Task: estimate the MACE-MPA-0 (machine-learned potential) result for ZrSc3Co8Al4 (Pm-3m).
Answer: mixing enthalpy with respect to Pm-3m ZrCo2Al and Pm-3m ScCo2Al 19.06 meV per atom, Poisson's ratio (Voigt–Reuss–Hill average) 0.306, polycrystalline longitudinal elastic wave velocity v_l 6.296 km/s, v_t (polycrystal) 3.330 km/s and θ_D from elastic constants 464.8 K